Calculated properties

At the r2SCAN+rVV10 level, B2H6 adsorbed on amorphous SiO$_2$ surface with an OH density of 4.1 nm⁻² (supercell area of 1.45 nm²) (remark: not checked against measurements; one patch of a glass that a learned potential made; the slab has a lower form) shows a molecular adsorption energy (negative if bound) of -0.38 eV.